First-principles data

Compound; Symmetry; Method; Remark; Result
Mg2Ag2Sn; P4/mbm, #127; r²SCAN; -; "orbital-resolved DOS at E_F for Ag 4d (eV⁻¹ per Ag atom) 0.029; orbital-resolved DOS at E_F for Sn 5s (eV⁻¹ per Sn atom) 0.072; orbital-resolved DOS at E_F for Sn 5p (eV⁻¹ per Sn atom) 0.39"
NaAg4F5; I4/m, #87; HSE; -; computed band-gap energy 1.80 eV
W6B4C; Pbam, #55; r²SCAN; -; "plasma frequency 3.29 eV; root-mean-square Fermi velocity 3.93 ×10⁵ m/s; product of resistivity and mean free path 19.5 ×10⁻¹⁶ Ω m²; lowest free-carrier plasma energy 2.33 eV; largest principal plasma frequency 4.45 eV; ρ_0λ along the best axis 11.4 ×10⁻¹⁶ Ω m²"
C18H26N2O10P2; P-1, #2; r2SCAN+rVV10 shifted to the HSE06 gap; -; "lowest photon energy with direct absorption coefficient α_dir ≥ 1 μm⁻¹ 5.18 eV; computed absorption onset energy minus bandgap 0.52 eV; lowest photon energy with direct absorption coefficient α_dir ≥ 10 μm⁻¹ 5.53 eV; direct absorption coefficient at 589 nm 0.00 per μm; ideal solar conversion efficiency of a 0.5 micron thick PV cell without phonon-assisted absorption 0.0 %"
AlAsS3; C2/m; r2SCAN+rVV10 shifted to the HSE06 gap; -; "RI (long-wavelength limit) 2.39; ε_∞ 5.70; refractive index at a wavelength of 589 nm 2.53; birefringence in the long-wavelength limit 0.295; birefringence (λ = 589 nm) 0.327; lowest photon energy with direct absorption coefficient α_dir ≥ 1 μm⁻¹ 2.65 eV"
C9H11BrN2O3; P-1, #2; r2SCAN+rVV10; -; "Pugh's ratio B/G 2.74; P-wave velocity V_P 3.53 km s⁻¹; v_t 1.75 km s⁻¹; average speed of sound 1.97 km s⁻¹; Debye temperature 276 K; minimum lattice thermal conductivity 0.87 W/mK"
Ba3Pd9SbP2; P-3m1, #164; r²SCAN; -; avg. Im ε_inter for λ from 800 to 2500 nm 23
ScZr6Fe2; C2/m, #12; r²SCAN; -; Fermi-level density of states 0.82 per eV per atom
MoPt2Ag; P4/mmm, #123; r²SCAN; -; "modulus of rigidity 85.7 GPa; Young's modulus E 226 GPa; Poisson ratio (ν) 0.32; mass per unit volume 15.7 g/cm^3; bulk modulus 205 GPa; A_U 0.31"
Li2NpSe3; Cmmm, #65; r²SCAN; -; "m_e* along a 4.2 m₀; electron effective mass along c 4.2 m₀"
K3YTe2O9; P6_3/mmc, #194; r²SCAN; -; "average net Bader charge per K atom 0.87 e; average net Bader charge per Y atom 2.31 e; average net Bader charge per Te atom 3.39 e; average net Bader charge per O atom -1.30 e"
Y3Rh2Zn9; Immm, #71; r²SCAN; metallic, and in good metals electrons carry most of the heat; "Pugh's ratio B/G 2.62; P-wave velocity V_P 4.47 km s⁻¹; v_t 2.25 km s⁻¹; average speed of sound 2.52 km s⁻¹; Debye temperature 291 K; minimum lattice thermal conductivity 0.75 W/mK"